When Ta2NiPt (space group P4mm) is calculated with r2SCAN meta-GGA, the average net Bader charge per Ta atom is 0.89 e, the average net Bader charge per Ni atom is -0.52 e and the average net Bader charge per Pt atom is -1.25 e.

We ran r2SCAN+rVV10 on strontium arsenide (Sr2As3) (space group Pnna) and found that its average net Bader charge per Sr atom is 1.40 e and its average net Bader charge per As atom is -0.94 e.